First-principles data

Task: estimate the PBEsol result for an isolated sheet of ordered In₀.₇₅Ga₀.₂₅Se (remark: doubtful).
Answer: E_vac − E_VBM 6.02 eV